Q: What does PBEsol give for wurtzite AlN with 25% Be and 25% Ge on the cation sublattice (stress-free, one quasi-random Al24Be12Ge12N48 cell, uniform polarization reversal through the layered hexagonal structure) (remark: not checked against measurements)?
A: The switching barrier is 341.7 meV per formula unit, the energy of the reversed state relative to the start, with the dopants left in place is 7.1 meV per formula unit and the spontaneous polarization (half the charge switched along c) is 143.1 μC/cm².

Task: estimate the HSE06 ΔSCF on r²SCAN+rVV10 geometries result for an O atom (in a molecule with no bond to the surface; bonded to C; accepting an H bond from O) of intact adsorbed CF3COOH on (101) face of alpha-cristobalite SiO₂ with 2.4 O-bound trimethylsilyl groups and 2.4 OH groups per square nanometre (coverage 0.61 per nm²) (remark: not checked against measurements; one of several forms of this termination; at best metastable, as a reacted form is lower).
Answer: core-level O 1s binding-energy shift (relative to O bonded to C in gaseous CF3COOH) -1.53 eV

Task: estimate the HSE06 result for substitutional Cl on the O site next to substitutional Ga on the Al site in α-Al₂O₃ (R-3c) (in its lowest form at each charge) (remark: not checked against measurements).
Answer: transition level above valence band (+1/-1) 6.65 eV, pressure coefficient of the transition level's height above the valence band (+1/-1) 33 meV/GPa and pressure coefficient of the transition level's depth below the conduction band (+1/-1) 18 meV/GPa

Q: What does LDA on r²SCAN+rVV10 geometries give for a ferroelectric o-phase (Pca21) Hf₀.₅Zr₀.₅O₂ (001) layer between two grounded Ta-terminated TaN (111) contacts (8 cation planes thick, ordered alloy, rock-salt TaN strained to fit the film, abrupt single-domain model, polarization counted from cubic fluorite, with 1/2 O removed and 1/2 F added for each outermost cation at its top interface, at the bottom electrode) (remark: the same calculation in r2SCAN+rVV10 missed its lab check; an electrode reconstructed; includes any change in the interface's bonding)?
A: The change in the electron barrier on polarization switching (pointing away from the electrode minus toward it) is -0.83 eV.

Q: What does HISS + transition-state theory with a kT/h prefactor give for near-interfacial V_O in an amorphous Hf₀.₅Zr₀.₅O₂/SiO₂ bilayer, both layers amorphous (1.2 Å into the amorphous Hf0.5Zr0.5O2 from interface 1, total charge +2, reaction: H in the O vacancy + H on a nearby anion → the vacancy + H2) (remark: one path at one site in one model; may include a change elsewhere in the stack; not checked against measurements)?
A: The log10 of the zero-point-corrected forward rate per second (at 125 °C) is -3.1, the log10 of the zero-point-corrected forward rate per second (at 400 °C) is 3.7, the log10 of the zero-point-corrected reverse rate per second (at 125 °C) is -1.8 and the log10 of the zero-point-corrected reverse rate per second (at 400 °C) is 4.4.

Q: What does HSE06 give for Ga on In's site next to N on O's site in bixbyite In2O3 (Ia-3) (charge 0, spin 1/2, on the In site with 6 O at a mean 2.19 Å, about C1 symmetry, nucleus: Ga with 4 O at 1.97 to 2.25 Å and 1 N at 2.00 Å, part of the defect, 2.0 Å from the atom with the most spin)?
A: The quadrupole coupling eQVzz/h of ⁶⁹Ga is -18.9 MHz, the field-gradient asymmetry η is 0.23, the net spin on the atom (in its Voronoi cell) is -0.009 electrons, the net s spin on the atom (in its PAW sphere) is -0.007 electrons, the net p spin on the atom (in its PAW sphere) is -0.008 electrons and the net d spin on the atom (in its PAW sphere) is 0.002 electrons.

Task: estimate the r²SCAN result for Zr migration by the vacancy mechanism in ZrSi2 (Cmcm) (self-diffusion, axes c < a < b).
Answer: relaxation volume (in the lowest state) -8.2 Å³ and relaxation volume (at the transition state) 9.0 Å³

Task: estimate the r²SCAN result for Pd dissolved interstitially in amorphous silicon nitride SiN:H with 20% H (charge 0, mean over cells' lowest sites) (remark: not checked against measurements; the glass is a bond-switching model; the guest binds to a flaw of the glass in some cells).
Answer: solution energy (against bulk Pd) 1.09 eV and solution energy (against a free Pd atom) -3.00 eV

Task: estimate the HSE06 result for an N vacancy with 2 H atoms added near the interface between Al₂O₃ and Al₀.₂₅Ga₀.₇₅N(0001) (1.5 Å into the Al0.25Ga0.75N from interface 1, the Ga face, (0001), of Al0.25Ga0.75N against Al2O3) (remark: one site in one model).
Answer: net spin moment (charge state -1) 0.00 μB

Task: estimate the LC-ωPBE-D3(BJ)/SMD//B3LYP-D4 result for aqueous Si–O hydrolysis (cluster: SiF₃-OSi(OH)F₂, model for: SiO₂, reagent: H2O, assisting species: H₃PO₄) (3 further explicit waters, etchant at 1 mol/L, associative path) (remark: this method missed its lab check; a lower path may exist).
Answer: Gibbs energy barrier at 25 °C (largest rise from the reactants or any minimum reached first, even off the path) 55.4 kJ/mol and log10 of the Eyring rate per bond in s⁻¹ (25 °C, 1 mol/L of etchant) 3.1

Q: What does transition-state theory with Eckart tunneling on ωB97M-V//ωB97X-D3(BJ) give for the gas-phase conversion of Al(C₂H₅)₂I to Al(C₂H₅)I₂ via protonolysis by HI with release of C₂H₆ (remark: this method missed its lab check on rates)?
A: The log10 of the rate constant in cm³ molecule⁻¹ s⁻¹ (100 °C, high-pressure limit) is -15.5, the log10 of the rate constant in cm³ molecule⁻¹ s⁻¹ (200 °C, high-pressure limit) is -15.1, the log10 of the rate constant in cm³ molecule⁻¹ s⁻¹ (300 °C, high-pressure limit) is -14.8 and the log10 of the rate constant in cm³ molecule⁻¹ s⁻¹ (400 °C, high-pressure limit) is -14.6.

Task: estimate the r²SCAN+rVV10 result for a single niobium atom on the (100) face of molybdenum (remark: this method missed its lab check on barriers; the slab's magnetism may be an artefact).
Answer: hopping diffusion barrier in the easiest direction 1.019 eV and barrier for exchange with a surface atom 1.559 eV